r2SCAN meta-GGA gives Cr5Rh in P4/mmm a states at the Fermi level per eV per atom of its element (Cr 3d) of 0.51 and a states at the Fermi level per eV per atom of its element (Rh 4d) of 1.20.
r2SCAN meta-GGA predicts that orthorhombic Fe-Zn compound Fe13Zn3 in Amm2 has a states at the Fermi level per eV per atom of its element (Fe 3d) of 0.59 and a states at the Fermi level per eV per atom of its element (Zn 3d) of 0.022.
r2SCAN meta-GGA gives orthorhombic Sc-Fe-Ga compound ScFe6Ga6 in Immm a states at the Fermi level per eV per atom of its element (Sc 3d) of 0.46, a states at the Fermi level per eV per atom of its element (Fe 3d) of 0.48, a states at the Fermi level per eV per atom of its element (Ga 4s) of 0.025 and a states at the Fermi level per eV per atom of its element (Ga 4p) of 0.26.
r2SCAN meta-GGA predicts that cubic Mg-Zr-Pt-Cu compound MgZrPtCu in F-43m has a states at the Fermi level per eV per atom of its element (Zr 4d) of 1.37, a states at the Fermi level per eV per atom of its element (Pt 5d) of 0.23 and a states at the Fermi level per eV per atom of its element (Cu 3d) of 0.20.
r2SCAN meta-GGA gives ZrSiS in P4/nmm a states at the Fermi level per eV per atom of its element (Zr 4d) of 0.24, a states at the Fermi level per eV per atom of its element (Si 3p) of 0.050 and a states at the Fermi level per eV per atom of its element (S 3p) of 0.036.
r2SCAN meta-GGA predicts that hexagonal Co6Sn4B (cobalt tin boride) in P63/mmc has a states at the Fermi level per eV per atom of its element (Co 3d) of 0.55, a states at the Fermi level per eV per atom of its element (Sn 5s) of 0.017, a states at the Fermi level per eV per atom of its element (Sn 5p) of 0.12 and a states at the Fermi level per eV per atom of its element (B 2p) of 0.055.
r2SCAN meta-GGA predicts that tetragonal La2MgNi4As3 (lanthanum magnesium nickel arsenide) in P-4m2 has a states at the Fermi level per eV per atom of its element (La 5d) of 0.77, a states at the Fermi level per eV per atom of its element (La 4f) of 0.10, a states at the Fermi level per eV per atom of its element (Ni 3d) of 0.59, a states at the Fermi level per eV per atom of its element (As 4s) of 0.022 and a states at the Fermi level per eV per atom of its element (As 4p) of 0.32.
r2SCAN+rVV10 gives tetragonal Br12Rb4RhSb in P4/mmm a states at the Fermi level per eV per atom of its element (Rh 4d) of 1.25, a states at the Fermi level per eV per atom of its element (Sb 5s) of 0.35, a states at the Fermi level per eV per atom of its element (Sb 5p) of 0.003 and a states at the Fermi level per eV per atom of its element (Br 4p) of 0.16.
r2SCAN+rVV10 gives monoclinic CrSeTe in C2/m a states at the Fermi level per eV per atom of its element (Cr 3d) of 0.43, a states at the Fermi level per eV per atom of its element (Te 5s) of 0.014, a states at the Fermi level per eV per atom of its element (Te 5p) of 0.51 and a states at the Fermi level per eV per atom of its element (Se 4p) of 0.46.
r2SCAN+rVV10 predicts that La6SnS4 in Cmcm has a states at the Fermi level per eV per atom of its element (La 5d) of 0.86, a states at the Fermi level per eV per atom of its element (La 4f) of 0.15, a states at the Fermi level per eV per atom of its element (Sn 5s) of 0.006, a states at the Fermi level per eV per atom of its element (Sn 5p) of 0.13 and a states at the Fermi level per eV per atom of its element (S 3p) of 0.064.
r2SCAN meta-GGA predicts that orthorhombic YMn6Ge6 (yttrium manganese germanide) in Immm has a states at the Fermi level per eV per atom of its element (Y 4d) of 0.34, a states at the Fermi level per eV per atom of its element (Mn 3d) of 0.57, a states at the Fermi level per eV per atom of its element (Ge 4s) of 0.011 and a states at the Fermi level per eV per atom of its element (Ge 4p) of 0.13.
r2SCAN meta-GGA predicts that hexagonal Mg-Ir-Pt-In compound Mg3Ir2PtIn3 in P-62m has a states at the Fermi level per eV per atom of its element (Ir 5d) of 0.55, a states at the Fermi level per eV per atom of its element (Pt 5d) of 0.16, a states at the Fermi level per eV per atom of its element (In 5s) of 0.096 and a states at the Fermi level per eV per atom of its element (In 5p) of 0.46.
r2SCAN meta-GGA gives monoclinic Ca-Pd-Ag compound CaPdAg3 in P21/m a states at the Fermi level per eV per atom of its element (Ca 3d) of 0.38, a states at the Fermi level per eV per atom of its element (Pd 4d) of 0.16 and a states at the Fermi level per eV per atom of its element (Ag 4d) of 0.033.
r2SCAN meta-GGA gives monoclinic Cu3Te2 (copper telluride) in P21/m a states at the Fermi level per eV per atom of its element (Cu 3d) of 0.19, a states at the Fermi level per eV per atom of its element (Te 5s) of 0.011 and a states at the Fermi level per eV per atom of its element (Te 5p) of 0.62.
r2SCAN meta-GGA gives monoclinic Ti6Ir5Ge (titanium iridium germanide) in C2/m a states at the Fermi level per eV per atom of its element (Ti 3d) of 0.57, a states at the Fermi level per eV per atom of its element (Ir 5d) of 0.23, a states at the Fermi level per eV per atom of its element (Ge 4s) of 0.014 and a states at the Fermi level per eV per atom of its element (Ge 4p) of 0.12.
r2SCAN meta-GGA predicts that hexagonal CaRh6Ge4 (calcium rhodium germanide) in P-6m2 has a states at the Fermi level per eV per atom of its element (Ca 3d) of 0.15, a states at the Fermi level per eV per atom of its element (Rh 4d) of 0.52, a states at the Fermi level per eV per atom of its element (Ge 4s) of 0.052 and a states at the Fermi level per eV per atom of its element (Ge 4p) of 0.14.